Within PET-OMat-S (machine-learned potential), tetragonal Nb₄Ge₄BiSb₃ (#107) (remark: without LO-TO splitting) is found to have a highest zone-center phonon frequency of 243 cm⁻¹.
Within SevenNet-l3i5 (machine-learned potential), Co6NiSn2Si2 (P3m1) (remark: without LO-TO splitting) is found to have a highest zone-center phonon frequency of 434 cm⁻¹.
Within MACE-MPA-0 (machine-learned potential), orthorhombic SrCaTi₄O₈ (#38) (remark: without LO-TO splitting) is found to have a highest zone-center phonon frequency of 535 cm⁻¹.
rhombohedral SrCa₂Pt₉ (#166) was studied in MACE-MPA-0 (machine-learned potential) (remark: without LO-TO splitting), where its highest zone-center phonon frequency equals 198 cm⁻¹.
Within r2SCAN+D3(BJ), C4Cl3CoO4Pb (R3) (remark: without LO-TO splitting) is found to have a highest zone-center phonon frequency of 2171 cm⁻¹.
trigonal Ga₂B₂As₃Sb (#156) was studied in PBEsol (remark: without LO-TO splitting), where its highest zone-center phonon frequency equals 613 cm⁻¹.
Within PBEsol, tetragonal MnCoGa (#107) (remark: without LO-TO splitting) is found to have a highest zone-center phonon frequency of 274 cm⁻¹.
Within SevenNet-0 (machine-learned potential), RuBi2O6 (C2/m) (remark: without LO-TO splitting) is found to have a highest zone-center phonon frequency of 613 cm⁻¹.